First-principles data

Calculations on Cd$_{2}$Zn$_{2}$Se$_{3}$Te in Cm ((001)-plane biaxial strain: -4.5%, cell clamped out of plane) with SevenNet-0 (machine-learned potential) yield an energy relative to the unstrained cell of 37.76 meV/atom and a mean in-plane stress, positive in tension of -5.269 GPa.